First-principles data

Compound & Space group & Functional & Result \\
\hline
KLiTiN2 & C2/m & r²SCAN & electron mass (at 9° from c) 0.87 m_e; electron mass (at 9° from the normal to the bc plane) 2.0 m_e; electron mass (along b) 2.2 m_e \\
TaNi₁₂Ge₃ & P4/mmm & r²SCAN & states at the Fermi level 0.22 per eV per atom \\
C₂₀H₂₂Mo₂N₂O₈ & P1̄ & r2SCAN+rVV10 & mean Bader basin volume (N) 13.8 Å³; mean Bader basin volume (H) 6.2 Å³; mean Bader basin volume (Mo) 13.5 Å³; mean Bader basin volume (C) 9.6 Å³; mean Bader basin volume (O) 15.7 Å³ \\
Pd₈PTe₂ & C2/m & r²SCAN & states at the Fermi level per eV per atom of its element (Pd 4d) 0.33; states at the Fermi level per eV per atom of its element (P 3p) 0.35; states at the Fermi level per eV per atom of its element (Te 5s) 0.084; states at the Fermi level per eV per atom of its element (Te 5p) 0.55 \\
Si2As2O7 & P-1 & r2SCAN+rVV10 & bulk over shear modulus 1.57; longitudinal sound speed 3.23 km/s; transverse sound speed 1.90 km/s; mean sound speed 2.10 km/s; Debye temperature 258 K; minimum lattice thermal conductivity 0.66 W/(m K) \\
Rh₃Sb₂Te₂ & P2₁/c & r²SCAN & states at the Fermi level 0.41 per eV per atom \\
Tl₃Y(BO₃)₂ & P3̄m1 & r²SCAN & hole mass (in the ab plane) 1.9 m_e \\
CsErP₄O₁₂ & P2₁/c & r²SCAN & elastic constant (C46) -15.7 GPa \\